DFT (r2SCAN) run on Ca8Mg2Ir in #12 finished: average QTAIM atomic volume of Ca = 20.5 Å^3, average QTAIM atomic volume of Mg = 70.3 Å^3, average QTAIM atomic volume of Ir = 65.5 Å^3
DFT (r2SCAN) run on La2Rh2Ir3B4 in Fmmm finished: average QTAIM atomic volume of La = 19.3 Å^3, average QTAIM atomic volume of Rh = 15.6 Å^3, average QTAIM atomic volume of Ir = 18.6 Å^3, average QTAIM atomic volume of B = 8.2 Å^3